Calculated properties

- diamond cubic elemental silicon, H in an interstitial position, charge 0, spin 1/2, about D3d symmetry, nucleus: Si with 4 Si at 2.34 to 2.36 Å, 3.55 Å from the atom with the most spin, mean of 6 alike: DD-PBE0 on HSE06 geometries (remark: this charge is never the stable one; probably depends on the cell's size; rough, as it's sensitive to the k-mesh; the isotropic part lacks core polarization) isotropic part of the ²⁹Si hyperfine tensor -9.42 MHz, A_dip(²⁹Si) (A∥ = A_iso + 2A_dip) 0.46 MHz
- 4H-carborundum, carbon–silicon divacancy, 4H polytype, charge -1, spin 1/2, on the quasi-cubic site of C and the quasi-cubic site of Si, about Cs symmetry, nucleus: Si with 4 C at 1.81 to 1.91 Å, 3.67 Å from the atom with the most spin, mean of 2 alike: PBEsol on HSE06 geometries (remark: a mean over unlike nuclei or directions; the isotropic part lacks core polarization) isotropic part of the ²⁹Si hyperfine tensor 5.76 MHz, A_dip(²⁹Si) (A∥ = A_iso + 2A_dip) -0.16 MHz